Simulation summary

A Cl<sub>i</sub> center in cubic palladium (Pd) (Fm-3m) (Cl at its preferred site, with 6 Pd in its coordination shell) was studied in DFT-r2SCAN (remark: run without spin, though r2SCAN would give the crystal moments), where its minimum Cl-Pd distance equals 2.22 Å and its separation of the chlorine atom from the closest ideal Cl-neighboring palladium lattice site equals 1.96 Å.